compound	symmetry	functional	volume [Å³ per atom]
monoclinic Au$_2$SbAsTe$_2$	P2$_1$/c, #14	r²SCAN	27.3
rhombohedral Mg$_{31}$NiO$_{32}$ (magnesium nickel oxide)	R$\bar{3}$m, #166	r2SCAN+U	9.3